CuPN2 in I-42d, +1.6% uniaxial strain along [001] by DFT (r2SCAN) => volume 9.6 Å³ per atom
MgLa₂SiO₆ in No. 87 by DFT (r2SCAN) => volume 11.0 Å³ per atom